Calculated properties

Calculations on rhombohedral MoPt3 (space group #166) with MACE-MPA-0 (machine-learned potential) yield an elastic constant C44 of 65.01 GPa, a Poisson's ratio (Hill average) of 0.361, a longitudinal speed of sound in a polycrystal of 4.476 km/s, a transverse speed of sound in a polycrystal of 2.085 km/s and an elastic Debye temperature of 279.9 K.
With TASK, we obtain for GaNbO4 (space group P2/c) a calculated smallest direct gap of 4.229 eV.
Calculations on Cs4Na2SbP (space group P-6m2) with r2SCAN0 yield a volume of 41.8 Å³/atom.
Calculations on orthorhombic CrPRu (space group #62) (P = 7.5 GPa) with rSCAN yield an onset of strong absorption (10 per μm) of 0.985 eV, a reflectance at 589 nm of 55.31 %, a refractive index at 589 nm of 4.920, an extinction coefficient at 589 nm of 2.998, a refractive index at 193 nm of 1.905 and an extinction coefficient at 193 nm of 2.010.